Q: What does CCSD(T)//ωB97X-D3(BJ) give for dissociative electron attachment to gas-phase ZrCl4(CO) yielding ZrCl3(CO)⁻ + Cl (remark: not checked against measurements)?
A: The thermochemical threshold energy at 0 K is 2.20 eV.

Task: estimate the PBEsol on HSE06 geometries result for the (H_i–S_O) defect complex in alpha-quartz silica (charge 0, spin 1/2, about C1 symmetry, nucleus: O with 2 Si at 1.61 Å, 2.45 Å from the atom with the most spin) (remark: this charge is never the stable one).
Answer: isotropic ¹⁷O hyperfine coupling a -4.81 MHz, axial ¹⁷O hyperfine coupling b (A∥ = a + 2b) -2.32 MHz, quadrupole coupling eQVzz/h of ¹⁷O -5.32 MHz and net spin on the atom (in its Voronoi cell) 0.013 electrons

Q: What does r2SCAN meta-GGA give for Ir on Al's site in ScAl (Pm-3m)?
A: The Bader charge of Ir is -2.71 e, the magnetic moment of Ir is 0 μB, the relaxation volume is -6.3 Å³, the shortest Ir-Sc distance is 2.85 Å and the shortest Ir-Al distance is 3.40 Å.

Q: What does r²SCAN-D4/SMD//B3LYP-D4 give for OH⁻-induced Si–Si cleavage of SiF3-Si(OH)3 in water (cluster model for Si) (plus 3 explicit H2O, etchant conc. 1 M, proceeding associatively on a path other than the lowest found) (remark: this method missed its lab check; the vibrations don't confirm a saddle)?
A: The Gibbs energy barrier at 25 °C (largest rise from the reactants or any minimum reached first) is 102.3 kJ/mol.

Task: estimate the r²SCAN on HSE06 geometries result for the (N_O–F_O) defect complex in hexagonal lanthanum oxide (charge -1, spin 1/2, on the O site with 6 La at a mean 2.73 Å and the O site with 4 La at a mean 2.39 Å, about Cs symmetry, nucleus: N with 4 La at 2.30 to 2.40 Å, part of the defect, 4.63 Å from the atom with the most spin) (remark: this charge is never the stable one; the defect's images may have set the spin's place).
Answer: quadrupole coupling eQVzz/h of ¹⁴N 0.82 MHz and net spin on the atom (in its Voronoi cell) 0.056 electrons

Q: What does LDA on r²SCAN+rVV10 geometries give for a free-standing (001) slab of tetragonal (P42/nmc) HfO2 with 6 cation layers (H2O adsorbed on both surfaces at 4 per 25 Å² each, indexed to lattice parameters 3.6, 3.6 and 5.2 Å) (remark: not checked against measurements; it may have no barrier to the lower form; some molecules are loosely bound and turn easily; sensitive to the arrangement of H; only metastable)?
A: The magnitude of the difference between its faces' vacuum levels is 0.01 eV.

Q: What does optB88-vdW//rev-vdW-DF2 give for (CH3)3CNH2 on Ir(111) with 1.9 preadsorbed MeCp ligands per nm² (simulation cell of 1.61 nm² in the surface plane) (remark: the same calculation in rev-vdW-DF2 missed its lab check on clean surfaces)?
A: The adsorption energy (negative if bound) is -1.42 eV.

Task: estimate the r²SCAN on HSE06 geometries result for the point defect Hg_Al in aluminum nitride (AlN) (charge +1, spin 1, about Cs symmetry, nucleus: Al with 4 N at 1.87 to 1.89 Å, 1.89 Å from the atom with the most spin, mean of 2 alike).
Answer: net spin on the atom (in its Voronoi cell) -0.002 electrons

Task: estimate the r2SCAN meta-GGA result for Ta solute in molybdenum phosphide (MoP) (P-6m2) (chemical potentials bounded by the elemental phases or spontaneous vacancy formation, competing compounds not considered) (remark: not checked against measurements).
Answer: equilibrium activation energy of diffusion as an interstitial, from its most stable site (Mo-rich) 8.66 eV and equilibrium activation energy of diffusion as an interstitial, from its most stable site (P-rich) 10.08 eV

Q: What does DD-PBE0 on HSE06 geometries give for the point defect Zn_Si in zinc-blende SiGe (an ordered alloy, charge 0, spin 1, about C3v symmetry, nucleus: Ge with 4 Si at 2.40 to 2.41 Å, 3.91 Å from the atom with the most spin, mean of 6 alike) (remark: probably depends on the cell's size)?
A: The net spin on the atom (in its Voronoi cell) is 0.026 electrons.

Task: estimate the r2SCAN meta-GGA result for a Ga atom (bonded to 4 O; 3.02 Å from the defect) at interstitial H (charge +1; as a hydroxyl; nearest metals Ga at 2.4 Å, Zn at 2.4 Å, Ga at 3.0 Å, Zn at 3.1 Å and Zn at 3.5 Å) in amorphous ternary oxide containing gallium and zinc in a mole ratio of 1 to 1 (remark: such values missed their lab check; a learned potential made the glass; the sign means little, as η is near 1).
Answer: quadrupole coupling C_Q of ⁷¹Ga -12.0 MHz and field-gradient asymmetry η 0.94

Q: What does PBEsol ΔSCF on HSE06 geometries give for a Zn atom (bonded to 4 O at 1.90 to 2.02 Å; 3.4 Å from the defect's centre; 1.9 Å into the amorphous In3GaZn2O8 from the interface) at an O vacancy with added 2 H (charge +4; 2.3 Å into the amorphous In3GaZn2O8 from the interface) in a stack of amorphous In3GaZn2O8 capped with amorphous Al2O3 (remark: atoms' shifts narrowly missed their lab check; one small model of the interface; includes a wider rearrangement of the stack; an unsure alignment; the passivant doesn't stay bonded at the defect; the defect has rebonded away from its first site)?
A: The core-level Zn 2p binding-energy shift (relative to the mean line inside the amorphous In3GaZn2O8 without the defect) is 0.17 eV, the initial-state part of the Zn 2p shift (relative to the mean line inside the amorphous In3GaZn2O8 without the defect) is 0.12 eV and the final-state (screening) part of the Zn 2p shift (relative to the mean line inside the amorphous In3GaZn2O8 without the defect) is 0.05 eV.